First-principles data

We ran r²SCAN+D3(BJ) on HfSnCl8 (space group P2) (1 + 1 superlattice) and found that its average distance d_avg from Sn to the 6 nearest atoms is 2.475 Å and its average distance d_avg from Hf to the 6 nearest atoms is 2.471 Å.
When SnGeSi2O8 (space group Pm) (1 + 1 superlattice) is calculated with GGA-PBEsol, the average distance d_avg from Sn to the 6 nearest atoms is 2.026 Å and the average distance d_avg from Ge to the 6 nearest atoms is 1.890 Å.
We ran GGA-PBE on Mg3 S4 Se2 Sn3 (space group P2/m, no. 10) (m/n superlattice, m = 1, n = 1) and found that its average distance d_avg from Sn to the 6 nearest atoms is 2.834 Å and its average distance d_avg from Mg to the 6 nearest atoms is 2.834 Å.